First-principles data

## double perovskite La₂CoPtO₆, neutral point defect Hᵢ, 40-site supercell
optB88-vdW results
calculated occupied-unoccupied gap: 0.000 eV

## YIrBi [P6̄2m, hexagonal], (101̄0) facet, 19.7 Å slab
PET-OMat-S (machine-learned potential) results
surface formation energy: 0.90 J/m^2